First-principles data

Crystal, Space group, Case, Theory, Remark, Result
Mn3CrTe4, P-3m1, -, HSE06 hybrid DFT, -, computed band gap Eg 0.35 eV
Ti3FeNi2, P4/mmm, -, r2SCAN+SOC, -, local orbital moment on Fe for spin quantisation along the c axis 0.020 μB; orbital moment per Fe atom (M ∥ a) 0.020 μB
diantimony trioxide (Sb2O3), Pccn, "substitutional Sn on the Sb site, growth conditions giving the lowest defect formation energy", r2SCAN with HSE06 band edges, -, defect formation energy at the valence band maximum (q = +1) 0.75 eV
LaAuGa, C2/m, -, r2SCAN meta-GGA, -, Vzz at the Au nucleus 31.5 ×10²¹ V/m²; (Vxx − Vyy)/Vzz at the Au site 0.44
Cr2AlC on 4H-SiC(000-1), -, -, r2SCAN meta-GGA, -, interfacial energy γ 1.74 J/m2
CsPbCrCl6, P312, -, r2SCAN+SOC, -, magnetocrystalline anisotropy energy per unit volume 0.011 MJ/m³
ordered CdTe0.25Se0.75, P-43m, missing Cd atom, r2SCAN+rVV10 with HSE06 band edges, further charges may be stable, transition level ε(0/2+) measured from the VBM 0.29 eV; transition level ε(0/2+) measured down from the CBM 1.11 eV; transition level ε(2-/-) measured from the VBM 0.72 eV; transition level ε(2-/-) measured down from the CBM 0.68 eV
InGeSe, R-3m, -, HSE06+SOC, -, "c-axis Seebeck coefficient αc (undoped, T = 600 K) 28 uV/K"
CsMgPuTe3, Cmcm, -, r2SCAN+rVV10 shifted to the HSE06 gap, -, computed blueshift of the absorption onset from the bandgap 0.40 eV; threshold energy for direct absorption of 10 per micrometer 2.25 eV; direct absorption coefficient at 589 nm 1.2 per μm; photovoltaic efficiency limit of a 0.5 μm film from direct optical transitions 17.0 %
MnAl2Si, P63/mmc, -, r2SCAN meta-GGA, "The state that began with all its spins parallel has lost its moments, and lies 12 meV per spin above this order in r2SCAN, which is far less than parallel spins do in the model. So its spins don't follow the model, and none of these values can be relied on", antiferromagnetic ordering temperature 96 K; TMF 190 K; ΘCW -293 K; spin-wave velocity along the fastest direction 120 km/s
Sc4Ir2Pt, R-3m, 193Ir Mössbauer spectrum, r2SCAN meta-GGA, -, quadrupolar splitting for Ir -0.30 mm/s; Vzz at the Ir nucleus -1.94 ×10²¹ V/m²; (Vxx − Vyy)/Vzz at the Ir site 0.00
Y4Pt2In5, P2/m, -, r2SCAN meta-GGA, -, Vzz at the Pt nucleus 35.4 ×10²¹ V/m²; (Vxx − Vyy)/Vzz at the Pt site 0.28
La2AuAl, P4/mmm, -, r2SCAN meta-GGA, -, Vzz at the Au nucleus -0.71 ×10²¹ V/m²; (Vxx − Vyy)/Vzz at the Au site 0.00
La5Pt2In, I4/mcm, -, r2SCAN meta-GGA, -, Vzz at the Pt nucleus -8.30 ×10²¹ V/m²; (Vxx − Vyy)/Vzz at the Pt site 0.76
AgFe3(SO4)2(OH)6, R-3m, at T = 300 K, r2SCAN+U, -, 4ph percentage of the scattering rate of heat-carrying modes 24; percentage of lattice thermal conductivity from wave-like tunnelling 36
quadruple perovskite DyCu3Fe4O12, Im-3, at 600 K, r2SCAN+U, -, median free path ℓ of the phonons that carry heat 1.8 nm; median group velocity of heat-carrying phonons 2.9 km/s; median τph (heat carriers) 0.62 ps
La2Zn2I, R-3m, -, r2SCAN+rVV10, -, electronic density of states at the Fermi level N(EF) 0.30 per eV per atom; Sommerfeld constant without mass enhancement 3.60 mJ/(mol K²)
Lu4Zr3O12, P1, "substitutional Nb on the Zr site, 1a position with (x, y, z) = (0.39, 0.69, 0.86)", r2SCAN with HSE06 band edges, -, 0–0 transition energy for hole capture starting from charge state 0 4.17 eV
TiVCo2, P4/mmm, -, r2SCAN+SOC, -, local orbital moment on Ti for spin quantisation along the c axis -0.013 μB
RbC6O2Br4, P2_12_12_1, -, r2SCAN meta-GGA, -, magnetic moment per atom 0.00 Bohr magnetons per atom
V2Mo3Cr2, C2/m, -, r2SCAN+SOC, -, MCA energy 0.030 meV per magnetic atom
Ba3Au2Al7, R-3m, -, r2SCAN meta-GGA, -, Vzz at the Au nucleus -19.0 ×10²¹ V/m²; (Vxx − Vyy)/Vzz at the Au site 0.00; modulus of the gold nuclear quadrupole coupling e²Qq/h 251 MHz; maximum gold nuclear quadrupole resonance (NQR) frequency 126 MHz
Rb2BaOsO4, I-4, -, r2SCAN meta-GGA, -, Vzz at the Os nucleus 31.4 ×10²¹ V/m²; (Vxx − Vyy)/Vzz at the Os site 0.00
scheelite lanthanum niobate, -, "Nb antisite on the La site, growth conditions giving the lowest defect formation energy", r2SCAN with HSE06 band edges, -, E_form (EF at midgap) 0.39 eV